DFT results

## GaIn8Si (P1)
WC results
theoretical band gap: 0.00 eV

## Ag2CdSe3SiTe (Cm), P = 1.5 GPa
r²SCAN0 results
theoretical band gap: 2.13 eV